| Compound | Space group | Method | Result | experiment |
|---|---|---|---|---|
| MgPt₂Al₂ intermetallic | P3̄m1, trigonal | PBE | density 9.13 g/cm³; energy above competing phases 34 meV/atom; cohesive energy 4.78 eV/atom; states at Fermi level 0.35 per eV per atom | - |
| Li3Pb7 | P63mc | r²SCAN | density 9.10 g/cm³; energy above competing phases 52 meV/atom; cohesive energy 2.59 eV/atom; states at Fermi level 0.45 per eV per atom | - |
| TaSiAs | P4/nmm, tetragonal | optB86b-vdW | density 9.75 g/cm³; states at Fermi level 0.26 per eV per atom | - |
| TbSiBO₅ | P2₁/c, monoclinic | r²SCAN | density 5.45 g/cm³; energy above competing phases 1 meV/atom | - |
| MgInPO4 | R-3 | r2SCAN+rVV10 | density 3.82 g/cm³; energy above competing phases 101 meV/atom; cohesive energy 5.13 eV/atom | - |
| neodymium cobalt oxide (NdCoO₃) | R3̄c, rhombohedral | r²SCAN | density 7.81 g/cm³ | NdCoO3 (perovskite, Pnma): density = 7.738 g/cm³ (from unit-cell volume) |
| sodium barium tin sulfide (Na₂BaSnS₄) | I4̄2d, tetragonal | r²SCAN | density 3.48 g/cm³; energy above competing phases -22 meV/atom; cohesive energy 3.81 eV/atom | density = 3.498 g/cm³ (tetragonal, single crystal, calculated from X-ray cell) |
| LiSi6As3 | Cmc21 | r²SCAN | density 3.18 g/cm³; energy above competing phases 38 meV/atom; cohesive energy 3.97 eV/atom | - |
| gallium tin bromide (GaSn₂Br₅) | P2₁/c, monoclinic | r2SCAN+rVV10 | density 4.61 g/cm³; energy above competing phases 59 meV/atom; cohesive energy 2.89 eV/atom | - |
| CsCl-type LiPd | Pm3̄m, cubic | r²SCAN | density 7.26 g/cm³; cohesive energy 3.23 eV/atom; states at Fermi level 0.285 per eV per atom | - |
| WTeO₆ | R3̄, rhombohedral | r²SCAN | density 6.95 g/cm³; energy above competing phases 22 meV/atom; cohesive energy 5.01 eV/atom | - |
| KSrSb₂O₆ | P4/mmm, tetragonal | r²SCAN | density 5.73 g/cm³; cohesive energy 4.46 eV/atom; states at Fermi level 0.069 per eV per atom | - |
| Ca(BH₄)₂ | P4₂/m, tetragonal | r²SCAN | density 1.19 g/cm³; energy above competing phases 9 meV/atom; cohesive energy 3.41 eV/atom | Ca(BH4)2 (phase not stated): density = 1.069 g/cm³ |
| praseodymium palladium antimonide (PrPdSb) | F4̄3m, cubic | r²SCAN | density 7.93 g/cm³; energy above competing phases -85 meV/atom | - |
| As₄Te₃S₃ | P1̄, triclinic | r2SCAN+rVV10 | density 4.77 g/cm³; cohesive energy 2.99 eV/atom | - |
| LaBi₂SbO₆ | Cmc2₁, orthorhombic | PBEsol | density 8.52 g/cm³ | - |